DFT results

HSE run on Zr₂AgNi₃In₂ (P-4m2) finished: density of states within about 0.2 eV of the Fermi level = 0.466 states/eV per atom
PET-OMat-S (machine-learned potential) run on Ta₂Fe₃Al (P4/mmm) finished: volume = 13.5 Å³ per atom
HSE run on CaPb₂SnTe₃S (Pm) finished: theoretical smallest direct gap = 1.185 eV, hole mass (harmonic mean over directions) = 0.155 m_e
SevenNet-l3i5 (machine-learned potential) run on Lu₂NO (R-3m) finished: volume = 13.0 Å³ per atom
GGA-PBEsol run on CdB₂O₄ (I4/m) (remark: without LO-TO splitting) finished: top optical phonon = 1198 cm⁻¹
HSE run on Ti₂Te₃ (R-3), biaxial ε∥ = -3%, (10-10) plane finished: volume = 23.7 Å³ per atom
SevenNet-0 (machine-learned potential) run on EuAgTeF (P4/nmm) finished: lowest optical phonon at the zone centre (negative if imaginary) = 39.69 cm⁻¹
r²SCAN run on CoCu3Al4 (P4/mmm) finished: volume = 12.5 Å³ per atom
PBEsol+D3(BJ) run on CsZnBiBr₆ (P-31c) finished: theoretical band gap = 3.38 eV
HSE run on Cd2TeSO8 (P-4m2), on the lattice of Mg2TeSO8 finished: theoretical smallest direct gap = 5.269 eV
r2SCAN+D3(BJ) run on C₄H₈N₃O₄As (P1), at a pressure of 2 GPa (remark: doubtful) finished: hole mass (harmonic mean over directions) = 4.417 m_e
GGA-PBEsol run on CoPt₆Sn (P4/mmm) finished: energy of formation = -0.19 eV per atom